1. clean RuAl(110), surface Al atom (bonded to 6 Ru and 4 Al, and to As of the adsorbate; level with the adsorbate-free surface's top heavy atom) beside reacted AsH3 (split into AsH (on Al and Ru) and 2 × H (on Ru)), coverage 1.00 per nm²: r2SCAN+rVV10 (remark: other products may be lower) shortest Al–Ru bond 2.55 Å, largest bond length d(Al–Ru) 2.63 Å, Al-Al bond length (min) 2.92 Å, longest Al-Al bond distance 2.98 Å, length of the Al-As bond to the adsorbed species 2.65 Å